Computed values

Within SCAN, Mg2BeCd2HgTe6 (Pm) is found to have an energy of formation of -0.56 eV/atom.
Within SOGGA11, tetragonal Cu2GeMnS4 (I-42m) is found to have an energy of formation of -0.30 eV/atom.
Within AM05, In2CS (P-4m2) (remark: doubtful: it includes the strain energy of another functional's geometry) is found to have an energy of formation of 0.21 eV/atom.
rhombohedral Al3As6In4N (R3m) was studied in PET-OMat-S (machine-learned potential), where its energy of formation equals -0.21 eV/atom.